Q: What does r2SCAN on r2SCAN+rVV10 geometries give for the reaction Sc-O + HF → Sc-F + H-O of one molecule with one Sc-O bond in vitreous Sc2O3 (at one 2.06 Å bond picked for a low transition state, with the attacked Sc bonded to 6 O, and the leaving O to 4 Sc at angles of 98°, 103° and 145° to the bond) (remark: the same calculation in r2SCAN+rVV10 missed its lab check on reaction energies; a learned potential made the glass; other bonds change too; the search is unsure in glasses with a metal; the molecule falls apart with no barrier; the attacked bond doesn't fully break)?
A: The reaction energy (from the free gas and the empty glass, negative if favourable) is -1.60 eV.

Task: estimate the HSE06 hybrid DFT result for the B_C-P_C complex in 4H-SiC (4H polytype, charge +1, spin 1/2, on the quasi-cubic site of C and the quasi-cubic site of C, about C1 symmetry, nucleus: Si with 3 C at 1.88 to 1.89 Å and 1 B at 1.94 Å, 1.94 Å from the atom with the most spin, mean of 2 alike) (remark: the isotropic part lacks core polarization).
Answer: isotropic ²⁹Si hyperfine coupling a 18.3 MHz and axial ²⁹Si hyperfine coupling b (A∥ = a + 2b) 0.43 MHz

Q: What does HSE06 ΔSCF on r2SCAN+rVV10 geometries give for a Cl atom (bonded to Hf) of intact adsorbed HfCl4 on clean α-Al2O3(1-102) (coverage 0.82 per nm²) (remark: not checked against measurements)?
A: The core-level Cl 2p3/2 binding-energy shift (relative to Cl bonded to Hf in gaseous HfCl4) is -2.70 eV.

Task: estimate the RPBE//rev-vdW-DF2 result for the reaction HI* → H* + I* on Ir(111) precovered with 3.1 acac per nm² (1.61 nm² cell, acac: acetylacetonate) (remark: the layer has a lower arrangement that the search missed; the barrier may be far too high, as the path may not begin at the reactant's lowest pose; the layer rearranges into a higher form than its reference, and a lower one may exist; the search may have missed a lower arrangement of the layer; the saddle is mainly another motion than the bond's breaking).
Answer: energy of the transition state relative to the gas-phase reactant 1.84 eV

Task: estimate the r2SCAN+rVV10 result for a single Au atom adsorbed on Ru(0001) at a biaxial strain of −3% (remark: this method missed its lab check on metal adatoms).
Answer: adsorption energy from the free atom (negative if bound) -3.652 eV

Task: estimate the optB88-vdW//rev-vdW-DF2 result for the reaction Al(CH3)2Cl* → Al(CH3)Cl* + CH3* on Al/Ni-terminated NiAl(110) precovered with 7.5 CH3 per nm² (0.94 nm² cell) (remark: the same calculation in rev-vdW-DF2 missed its lab check on clean surfaces' barriers; the layer has a lower arrangement that the search missed; the barrier may be far too high, as the path may not begin at the reactant's lowest pose; the saddle has no imaginary mode on a rigid slab; the layer rearranges into a higher form than its reference, and a lower one may exist).
Answer: energy of the transition state relative to the gas-phase reactant 0.54 eV

Q: What does transition-state theory on r2SCAN+rVV10 give for the reaction O-BEt2* + NH3 → O-BEt(NH2)* + C2H6 (co-reactant's ligand exchange; following O-H* + BEt3 → O-BEt2* + C2H6; the grafted B is bonded to one O of the surface) on hydroxylated α-cristobalite SiO2(101) (single silanols, 4.9 OH/nm²) (1.63 nm² cell) (remark: this method missed its lab check on barriers)?
A: The log10 of the rate of crossing the barrier in s⁻¹ (from the gas at 1 Torr, per free site, 100 °C) is -6.7, the log10 of the rate of crossing the barrier in s⁻¹ (from the gas at 1 Torr, per free site, 200 °C) is -5.0, the log10 of the rate of crossing the barrier in s⁻¹ (from the gas at 1 Torr, per free site, 300 °C) is -3.9, the log10 of the rate of crossing the barrier in s⁻¹ (from the gas at 1 Torr, per free site, 400 °C) is -3.2, the log10 of the rate constant of crossing the barrier in s⁻¹ (from the adsorbed state, 100 °C) is -6.3 and the log10 of the rate constant of crossing the barrier in s⁻¹ (from the adsorbed state, 200 °C) is -2.5.

Task: estimate the r2SCAN+rVV10//rev-vdW-DF2 result for atomic Cl adsorbed on Al/Co-terminated CoAl(110) precovered with 6.6 H per nm² (0.91 nm² cell) (remark: the same calculation in rev-vdW-DF2 missed its lab check on clean surfaces; the slab's lower magnetic state isn't used).
Answer: adsorption energy (negative if bound) -3.82 eV and change in adsorption energy from the clean surface (positive if weaker) 0.17 eV

Q: What does harmonic transition-state theory on optB88-vdW//rev-vdW-DF2 give for the reaction AlCl* → Al* + Cl* on Al/Rh-terminated RhAl(110) precovered with 7.9 P per nm² (1.01 nm² cell) (remark: the same calculation in rev-vdW-DF2 missed its lab check on clean surfaces' barriers; the layer has a lower arrangement that the search missed; the barrier may be too high, as the path starts above the reactants' lowest state; the surface itself rearranges; counts from the reactant's rearranged layer; the top may be too high, as its layer is in a higher form than the reactant's; the search may have missed a lower arrangement of the layer)?
A: The log10 of the reaction probability per collision from the gas (300 °C) is -2.6.

Q: What does RPBE//r2SCAN+rVV10 give for the ligand transfer F* + NbCl5 → Cl* + NbFCl4, which hands Cl to a top La atom (originally bonded to 9 F) on LaF3(0001) facet (1.33 nm² cell) (remark: r2SCAN+rVV10 missed its lab check on barriers; a higher saddle may lie on the way; a lower path may exist; a more strongly bound state lies off this path)?
A: The overall barrier (largest rise from any state to a later one, desorption included) is 1.12 eV.

Q: What does r2SCAN meta-GGA give for an O atom (bonded to 2 In and 1 Ga; 3.30 Å from the defect) at an O vacancy (charge +2; the missing O was bonded to 2 In, 1 Ga and 1 Zn; nearest metals Ga at 2.1 Å, Zn at 2.4 Å, In at 2.4 Å, In at 2.7 Å and Ga at 3.0 Å) in In-Ga-Zn oxide (amorphous, 2:1:2 metal atomic ratio) (remark: not checked against measurements; a learned potential made the glass; includes a lasting rearrangement of the glass; without the cell's charged background, about 0.2 eV higher per unit of positive charge; with the core hole its sign may differ)?
A: The initial-state O 1s binding-energy shift (relative to its element's mean in the defect-free film) is 0.23 eV and the initial-state O 1s binding-energy shift (relative to the same atom without the defect) is -0.27 eV.

Q: What does r2SCAN meta-GGA give for vacancy-mediated Au diffusion in NbB2 (P6/mmm) (on Nb's site, paired with a vacancy of Nb) (remark: not checked against measurements; the ideal crystal is unstable in this method)?
A: The solute-vacancy binding energy (positive if they attract) is 1.02 eV.

Task: estimate the rev-vdW-DF2 result for atomic H adsorbed on Rh(211) precovered with 2.8 CH2CHCH2 per nm² (1.07 nm² cell) (remark: this method missed its lab check on clean surfaces).
Answer: formation energy (against H2(g)) -0.44 eV and change in adsorption energy from the clean surface (positive if weaker) 0.12 eV

Q: What does binary-encounter-Bethe (BEB) theory on G0W0 levels//ωB97X-D3(BJ) give for gaseous NiCp(OH) (name: (cyclopentadienyl)(hydroxo)nickel) (remark: not checked against measurements)?
A: The peak total electron-impact ionization cross section is 16.9 Å² and the electron energy at the peak of the ionization cross section is 87 eV.

Q: What does r2SCAN+rVV10 give for a shorted capacitor of polar (Pca21) Hf0.5Zr0.5O2 (001) between Ru(0001) electrodes (8 cation planes thick, ordered alloy, hcp Ru strained to fit the film, abrupt single-domain model, polarization counted from cubic fluorite, polarized from bottom to top, with one O moved from the film's outermost layer into the electrode at the bottom interface, one per 79 Å², neutral cell) (remark: this method missed its lab check; the electrode is strained by up to 5.9%)?
A: The energy to move that O into the electrode is 3.85 eV.

Q: What does r2SCAN+rVV10 give for the reaction ZnEt2 → ZnEt* + Et* (dissociative adsorption) on clean RuO2(110) (1.18 nm² cell) (remark: r2SCAN+rVV10's magnetism here may be an artefact)?
A: The Zn-C distance at the transition state (a bond that the reaction breaks) is 2.16 Å and the lower bound on the transition state's imaginary frequency is 34 cm-1.

Q: What does HSE06 (partly with r2SCAN force constants) + T-matrix give for a C_i center in BN (F-43m) (charge +1, 1 unpaired electron) (remark: not checked against measurements; the defect's scattering is probably a little low; a charged defect's resonance can depend on the cell's size; leaves out scattering by the defect's spin or reorientation; from a small supercell, whose images affect the defect strongly)?
A: The lowest resonant phonon-scattering frequency (sharp or broad, from the scattering phase shifts) is 11 THz.

Q: What does r2SCAN+rVV10 give for a single rhenium adatom on a bare GaN(10-10) surface (remark: this method missed its lab check on metal adatoms; a lower site may have been missed; the adatom is metastable, as it's lower once it enters or rearranges the surface)?
A: The adsorption energy from the free atom (negative if bound) is -3.261 eV.

Q: What does PBEsol on HSE06 geometries give for a Te_O center in wurtzite ZnO (charge +1, spin 1/2, about C1 symmetry, nucleus: Zn with 3 O at 1.93 to 1.94 Å and 1 Te at 2.53 Å, 2.53 Å from the atom with the most spin)?
A: The quadrupole coupling eQVzz/h of ⁶⁷Zn is 32.6 MHz and the net spin on the atom (in its Voronoi cell) is 0.038 electrons.

Task: estimate the LAK on r2SCAN geometries result for a Zn atom (bonded to 4 O; 3.96 Å from the defect) at an O vacancy (charge 0; the missing O was bonded to 1 Ga and 3 Zn; nearest metals Zn at 1.6 Å, Ga at 1.6 Å, Zn at 2.4 Å, Zn at 2.4 Å and Ga at 3.2 Å) in amorphous Ga-Zn oxide (Ga:Zn = 1:5) (remark: such values missed their lab check; a learned potential made the glass).
Answer: quadrupole coupling C_Q of ⁶⁷Zn -13.4 MHz

Task: estimate the DD-RSH-CAM result for a Mo_i center in orthorhombic Sb2Se3.
Answer: distance from the Mo atom to its nearest neighbour, Se (charge +5) 2.28 Å, distance from the Mo atom to its nearest neighbour, Se (charge +3) 2.56 Å, distance from the Mo atom to its nearest neighbour, Se (charge -2) 2.55 Å, distance from the Mo atom to its nearest neighbour, Se (charge -3) 2.57 Å and distance from the Mo atom to its nearest neighbour, Se (charge -4) 2.59 Å

Q: What does r2SCAN+rVV10 give for a free-standing (100) film of 6 cation layers cut from polar orthorhombic (Pca21) Hf0.5Zr0.5O2 (polar axis c, Hf and Zr in alternate planes, 1×2 cell, bare, doped with 2 Dy for Hf and 1 O vacancy per 51 Å² cell, dopants in the middle layers) (remark: not checked against measurements; the doped film is only metastable)?
A: The mean effective coordination number of Dy is 6.0, the mean bond length of Dy is 2.231 Å, the mean Bader charge of Dy is 2.08 e, the shortest distance from Dy to Dy is 3.70 Å, the shortest distance from Dy to O vacancy is 2.09 Å and the mean change in the bond vectors far from the dopants is 0.13 Å.

Task: estimate the r2SCAN meta-GGA result for a Ga atom (bonded to 5 O; 3.82 Å from the defect) at an O vacancy holding two H (charge 0; as two H on metals; the missing O was bonded to 1 In and 2 Ga; nearest metals Ga at 2.0 Å, Ga at 2.2 Å, In at 2.7 Å, In at 3.4 Å and In at 3.6 Å) in In-Ga-Zn oxide (amorphous, 3:1:1 metal atomic ratio) (remark: not checked against measurements; a learned potential made the glass; with the core hole its sign may differ).
Answer: initial-state Ga 1s binding-energy shift (relative to its element's mean in the defect-free film) 0.04 eV and initial-state Ga 1s binding-energy shift (relative to the same atom without the defect) 0.04 eV

Task: estimate the ωB97M-V/SMD//B3LYP-D4 result for the fourth transition state in the aqueous cleavage of the Si-N bond of SiF3-N(SiH3)2 (a cluster model of silicon nitride) by F⁻ (2 further explicit waters, etchant at 1 mol/L, associative path; at this point: Si-N breaks).
Answer: Si-N Wiberg bond order (bond to the leaving group) 0.14, intrinsic atomic orbital charge on the central Si 2.00 e and intrinsic atomic orbital charge on the leaving N -1.15 e

Q: What does rev-vdW-DF2 give for the step HfCl* + H* ⟶ HCl* + Hf* on the mixed Hf/N-terminated HfN(100) slab (remark: this method missed its lab check; freeing the products takes more than this barrier; a lower minimum lies just before the saddle; only an estimate, as no saddle converged; a reactant or product has no intact minimum)?
A: The activation barrier from the separately adsorbed reactants is 3.24 eV.

Q: What does LAK on r2SCAN geometries give for an O atom (bonded to 2 In and 2 Ga at 1.88 to 2.38 Å) in amorphous In-Ga oxide (In:Ga = 3:1) (defect-free, quenched sample 7) (remark: such values missed their lab check; a learned potential made the glass)?
A: The quadrupole coupling C_Q of ¹⁷O is 1.64 MHz.

Q: What does ωB97M-V//r2SCAN+rVV10 give for the ligand transfer F* + Al(CH3)3 → CH3* + AlF(CH3)2, which hands CH3 to a top Zr atom (originally bonded to 6 F) on ZrF4(100) in the β phase (1.54 nm² cell) (remark: not checked against measurements)?
A: The energy of the most strongly bound state found (relative to the separated reactants) is -1.84 eV and the reaction energy (from the most strongly bound state found to the separated products) is 2.08 eV.

Task: estimate the r2SCAN with half a core hole result for an O atom (neighbours Ga at 1.91 Å (which has 5 O), In at 2.09 Å (6 O), In at 2.11 Å (5 O)) in indium gallium oxide (amorphous, 1 In per 1 Ga) (defect-free, quenched sample 5, 1 eV broadening, energy scale calibrated to ZnO's measured peak) (remark: not checked against measurements; a learned potential made the glass).
Answer: peak cross-section of the O K-edge absorption (1st of 2 peaks) 1.07 Mb and peak cross-section of the O K-edge absorption (2nd of 2 peaks) 1.07 Mb

Q: What does HSE06 hybrid DFT give for a Rh_Ge center in rutile GeO2 (charge 0, spin 1/2, about D2h symmetry, nucleus: Ge with 6 O at 1.86 to 1.92 Å, 2.9 Å from the atom with the most spin, mean of 2 alike)?
A: The quadrupole coupling eQVzz/h of ⁷³Ge is -22.2 MHz, the field-gradient asymmetry η is 0.83, the net spin on the atom (in its Voronoi cell) is -0.001 electrons, the net s spin on the atom (in its PAW sphere) is -0.001 electrons and the net p spin on the atom (in its PAW sphere) is -0.001 electrons.

Q: What does RPBE//rev-vdW-DF2 give for Al(hfac)Cl2 adsorbed on Al/Cu-terminated η2-CuAl(001) (axes b < c < a) (hfac: hexafluoroacetylacetonate) (remark: the same calculation in rev-vdW-DF2 missed its lab check on binding energies)?
A: The harmonic free energy of adsorption at 10 Pa (200 °C) is 0.38 eV, the harmonic free energy of adsorption at 10 Pa (300 °C) is 0.69 eV and the harmonic free energy of adsorption at 10 Pa (400 °C) is 0.99 eV.

Q: What does harmonic transition-state theory on RPBE//rev-vdW-DF2 give for the reaction Ru(tmm)(CO)3* → Ru(CH2C(CH)CH2)(CO)3* + H* on Al-terminated RuAl(100) precovered with 22.3 Ru per nm² (1.61 nm² cell, tmm: trimethylenemethane) (remark: the program warned about an electronic state; the search may have missed a lower arrangement of the layer; may be too fast, as any rise to the separated fragments isn't counted)?
A: The log10 of the reaction probability per collision from the gas (300 °C) is 0.0.

Task: estimate the ωB97M-V/C-PCM//B3LYP-D4 result for the cleavage of the Si–Si bond in the Si cluster model SiHF2-SiH3 by aqueous NH2O⁻ (3 further explicit waters, etchant at 1 mol/L, associative path) (remark: this method missed its lab check; in ωB97M-V/SMD it lies below a neighboring minimum, so is no barrier from that side).
Answer: Gibbs energy of the second transition state relative to the separated reactants (Si-O forms, 25 °C) -27.0 kJ/mol and Gibbs energy of the third transition state relative to the separated reactants (H transfer, 25 °C) -23.8 kJ/mol